First-principles data

Zr5Se4(110) (I4/m), slab thickness = 7.3 Å by BEEF-vdW -> work function 3.8 eV
TiTaNb2Co8 (P-4m2), Pb atom occupying a Nb lattice site (Pb_Nb), 1 in every 4 substituted by MS0 (remark: doubtful) -> net spin moment of the cell 19.06 μB
Hf6FeNi (Fmmm) by DFT-PBEsol -> computed band gap 0.0 eV
BaGa2O4 (Ama2), Zn substituting for Ga, 1 in 12 by DFT-HSE06 (remark: doubtful: it includes the strain energy of another functional's geometry) -> substitution energy 3.9 eV
Ta3WS7Se (Cm), N substituting for S (site 6 of 7), 1 in 21 by BEEF-vdW -> substitution energy 1.4 eV
Cs2Pd3S4(110) (Fmmm), slab thickness = 10.8 Å by DFT-r2SCAN (remark: doubtful: the cells may differ in a second way, such as a distortion that only some of them made, so their differences needn't come from the stated change) -> distance between the film's outermost nuclei 8.927 Å
Ti2In5, (100) slab, ≈10 Å thick, In → Zn substitution at the outermost In sites by DFT-PBEsol -> mean distance to the nearest neighbour 2.826 Å, height between the outermost atoms 8.653 Å, distance from a replaced site to the nearest atom of the rest of the film 2.686 Å
TiV7 (R-3m), neutral V-on-Ti antisite, 32-atom cell, Ti-rich by DFT-r2SCAN -> formation energy -0.4 eV